Relaxed structures from a DFT study of the aqueous oxidation of the Ge-Ge bond of GeH2(GeH3)-GeH3 (a cluster model of germanium) by H2O2; 1 further explicit water, one-step oxidation

They can include metastable forms and fragments. Learned potentials proposed many of the starting structures.

The reactants' complex (3 Ge, 12 H and 3 O atoms, singlet), relaxed in B3LYP-D4 in a continuum of water:
18
pbc="F F F"
Ge 0.31 2.138 -0.338
Ge 1.348 0.237 0.777
Ge 2.071 -1.468 -0.804
O -2.464 0.544 1.736
O -2.595 -0.875 1.533
O -1.907 -1.056 -1.069
H -0.33 3.106 0.68
H -0.792 1.685 -1.319
H 1.366 2.917 -1.15
H 2.572 0.739 1.578
H 0.367 -0.383 1.797
H 2.988 -0.851 -1.881
H 0.86 -2.101 -1.525
H 2.844 -2.601 -0.097
H -1.534 0.639 2.015
H -2.347 -0.976 0.572
H -1.071 -1.542 -1.161
H -1.683 -0.151 -1.345

The products' complex (3 Ge, 12 H and 3 O atoms, singlet), relaxed in B3LYP-D4 in a continuum of water:
18
pbc="F F F"
Ge 1.316 -2.23 -0.858
Ge 0.363 -1.081 1.068
Ge -2.153 0.293 -0.472
O -0.567 0.374 0.432
O 1.282 1.757 -1.14
O -0.33 2.595 2.033
H 0.188 -2.768 -1.758
H 2.179 -1.246 -1.673
H 2.197 -3.407 -0.397
H 1.401 -0.443 2.009
H -0.656 -1.925 1.861
H -3.078 -0.648 0.317
H -2.649 1.744 -0.488
H -1.85 -0.245 -1.879
H 0.616 1.297 -0.579
H 1.769 1.033 -1.561
H -0.415 1.795 1.46
H 0.385 3.106 1.626
